Formula & Space group & Case & Functional & ²⁷Al C$_Q$ [MHz] & Voronoi spin population of the atom [electrons] \\
\hline
wurtzite aluminum nitride & #186 & W on the Al site (W$_{Al}$), charge +2, spin 1/2, about Cs symmetry, nucleus: Al with 4 N at 1.85 to 1.99 Å, 3.05 Å from the atom with the most spin, mean of 2 alike & r2SCAN on HSE06 geometries & 11.7 & 0.003 \\